When Ga2Te5 (C2/m) is calculated with MACE-MPA-0 (machine-learned potential) (remark: doubtful: it relaxed to a cell whose proportions differ from the given one's by over 8%), the B_0 is 29 GPa.